PBEsol+SOC predicts that LaCo4Si (space group Cmmm) has a net moment of 0.48 μB per atom.
r2SCAN meta-GGA predicts that SnTaSi6C4Ge4 (space group #38) has a volume of 15.8 Å³ per atom.
HSE06 hybrid DFT gives Pb3SeOI2 (space group Cm) a calculated smallest direct gap of 2.278 eV.
DFT (PBEsol) predicts that tetragonal Ru2Sr3O7 (-2% (110) biaxial strain) has a density of states within about 0.4 eV of the Fermi level of 0.441 states/eV per atom, a spin polarisation near the Fermi level of -20.00 %, a largest spin moment on one atom of 1.057 μB, an energy relative to the unstrained cell of 8.037 meV/atom and a mean in-plane stress, positive in tension of -5.415 GPa.
HSE06 hybrid DFT gives Ba3Al2In4 (space group C2/m) an energy of formation of -0.43 eV per atom.
r²SCAN+rVV10 predicts that SnInAlMgO6 (space group #146) has an energy of formation of -2.53 eV per atom.
SevenNet-0 (machine-learned potential) gives RbClF6 (space group #166) (remark: doubtful: it relaxed to a cell whose proportions differ from the given one's by over 8%) a shear modulus (Hill average) of 2.17 GPa, a Young's modulus (Hill average) of 6.05 GPa, an elastic constant C11 of 12.40 GPa, an elastic constant C12 of 5.43 GPa, an elastic constant C13 of 7.61 GPa and an elastic constant C33 of 23.67 GPa.
OFR2 gives AgZr2Hf (space group #123) (-1% (110) biaxial strain) a volume of 20.7 Å³ per atom.
HSE06+D3(BJ) gives C4H12Br2CuN20 (space group P4nc) (on the lattice of C4H12Cl2CuN20) a net moment of 0.03 μB per atom.
PET-OMat-S (machine-learned potential) predicts that AlVIr2 (space group #225) has a lowest optical phonon at the zone centre (negative if imaginary) of 70.37 cm⁻¹.
r2SCAN meta-GGA gives SnAu2K2Te4 (space group #21) a volume of 33.3 Å³ per atom.
r2SCAN meta-GGA gives Pd4YCaSi2P2 (space group #99) (under uniaxial strain of +2% in the [110] direction) a reflectance at 589 nm of 43.95 %, a refractive index at 589 nm of 2.426, an extinction coefficient at 589 nm of 2.361, a refractive index at 193 nm of 1.899 and an extinction coefficient at 193 nm of 1.642.